DFT results

(010)-oriented Ni2GeSi surface in No. 26, thickness t = 5.6 Å by PBE -> D(E) averaged from about 0.2 eV below to about 0.2 eV above E_F 0.629 states/eV per atom
BP in No. 194, 2D form, 3-layer slab by LDA -> cleavage energy E_cl 0.17 J/m^2
(0001)-oriented β-Si3N4 surface in No. 176, thickness t = 7.3 Å by PBEsol -> EA 3.93 eV [lab value: Si3N4 (amorphous): electron affinity = 2 eV]
MnFeGaAs in P21, (001) surface, 9.4 Å film by PBEsol (remark: doubtful) -> magnetic moment per atom 0.75 Bohr magnetons per atom